Calculated properties

When Li6CeU2N6 (P-3) is calculated with r2SCAN, the plasma frequency ω_p is 1.29 eV, the v_F,rms is 1.45 ×10⁵ m/s, the ρλ is 46.7 ×10⁻¹⁶ Ω m², the lowest Drude plasma frequency is 0.61 eV, the maximum plasma frequency is 1.53 eV and the ρλ product along the best axis is 33.2 ×10⁻¹⁶ Ω m².

We ran r2SCAN on Ta6Ru5Pd (Immm, orthorhombic) and found that its plasma frequency ω_p is 4.47 eV, its v_F,rms is 3.84 ×10⁵ m/s, its ρλ is 10.6 ×10⁻¹⁶ Ω m², its lowest Drude plasma frequency is 4.37 eV, its maximum plasma frequency is 4.58 eV and its ρλ product along the best axis is 10.1 ×10⁻¹⁶ Ω m².

When CoNi2ZnN (P4/mmm, tetragonal) is calculated with r2SCAN, the plasma frequency ω_p is 3.13 eV, the v_F,rms is 3.33 ×10⁵ m/s, the ρλ is 18.5 ×10⁻¹⁶ Ω m², the lowest Drude plasma frequency is 2.98 eV, the maximum plasma frequency is 3.40 eV and the ρλ product along the best axis is 13.8 ×10⁻¹⁶ Ω m².

When Ni2Sc3B2N3 (I4/mmm, tetragonal) is calculated with r2SCAN, the plasma frequency ω_p is 3.89 eV, the v_F,rms is 4.42 ×10⁵ m/s, the ρλ is 15.1 ×10⁻¹⁶ Ω m², the lowest Drude plasma frequency is 2.86 eV, the maximum plasma frequency is 4.31 eV and the ρλ product along the best axis is 11.9 ×10⁻¹⁶ Ω m².

When FeCoGa2 (I4/mmm) is calculated with r2SCAN, the plasma frequency ω_p is 2.96 eV, the v_F,rms is 3.67 ×10⁵ m/s, the ρλ is 22.4 ×10⁻¹⁶ Ω m², the lowest Drude plasma frequency is 2.90 eV, the maximum plasma frequency is 2.99 eV and the ρλ product along the best axis is 20.4 ×10⁻¹⁶ Ω m².

When Mg8Rh2Pt (C2/m) is calculated with r2SCAN, the plasma frequency ω_p is 4.83 eV, the v_F,rms is 6.98 ×10⁵ m/s, the ρλ is 15.3 ×10⁻¹⁶ Ω m², the lowest Drude plasma frequency is 4.60 eV, the maximum plasma frequency is 4.97 eV and the ρλ product along the best axis is 14.7 ×10⁻¹⁶ Ω m².

When Pd8SnSi2 (C2/m) is calculated with r2SCAN, the plasma frequency ω_p is 5.10 eV, the v_F,rms is 6.59 ×10⁵ m/s, the ρλ is 13.1 ×10⁻¹⁶ Ω m², the lowest Drude plasma frequency is 4.02 eV, the maximum plasma frequency is 5.74 eV and the ρλ product along the best axis is 10.7 ×10⁻¹⁶ Ω m².

We ran r2SCAN+rVV10 on BaScBi (I4/mmm, tetragonal) and found that its plasma frequency ω_p is 1.68 eV, its v_F,rms is 2.46 ×10⁵ m/s, its ρλ is 46.8 ×10⁻¹⁶ Ω m², its lowest Drude plasma frequency is 0.69 eV, its maximum plasma frequency is 2.00 eV and its ρλ product along the best axis is 33.8 ×10⁻¹⁶ Ω m².